{"compound": "Ga2TaAsO8", "space_group": "Cmmm", "method": "HISS", "calculated electronic band gap [eV]": 4.00}
{"compound": "NiAl4Ge", "space_group": "P4/mmm", "method": "DFT (PBEsol)", "remark": "without LO-TO splitting", "maximum zone-center phonon frequency (no LO-TO splitting) [cm^-1]": 356}
{"compound": "TiAlO3", "space_group": "R-3", "system": "biaxial ε∥ = +0.5%, (0001) plane", "method": "r2SCAN meta-GGA", "remark": "without LO-TO splitting", "maximum zone-center phonon frequency (no LO-TO splitting) [cm^-1]": 728}
{"compound": "CdZn2HgSTe3", "space_group": "Amm2", "method": "r2SCAN meta-GGA", "mean separation ⟨d⟩ between zinc and its 4 closest neighbors [Å]": 2.594}
{"compound": "AuCuInGaTe4", "space_group": "I-4", "method": "HISS+SOC", "calculated electronic band gap [eV]": 0.88}
{"compound": "FrSrF3", "space_group": "Pm-3m", "method": "DFT (PBEsol)", "V/N [Å^3/atom]": 21.5}
{"compound": "TaAsO5", "space_group": "P4/n", "method": "r2SCAN meta-GGA", "V/N [Å^3/atom]": 12.4}
{"compound": "InGa3S4Te2", "space_group": "P1", "method": "r2SCAN meta-GGA", "hole effective mass (harmonic mean over directions) [m₀]": 0.591, "max. Γ phonon freq. (computed cell) [cm^-1]": 381.6, "excess enthalpy over a mechanical mixture of Cc Ga2S2Te and Cc In2S2Te [meV/atom]": -3.546}
{"compound": "HfZr2Pt3Zn3", "space_group": "Amm2", "method": "r2SCAN meta-GGA", "mean separation ⟨d⟩ between hafnium and its 11 closest neighbors [Å]": 2.928}
{"compound": "CaZnSi", "space_group": "C2/m", "system": "keeping the CaZnAl lattice", "method": "HSE06 hybrid DFT", "calculated electronic band gap [eV]": 0.00}
{"compound": "CsAgSe", "space_group": "P63/mmc", "method": "DFT (PBEsol)", "V/N [Å^3/atom]": 31.0}
{"compound": "TiNb5", "space_group": "P-6m2", "method": "r2SCAN meta-GGA", "V/N [Å^3/atom]": 18.1}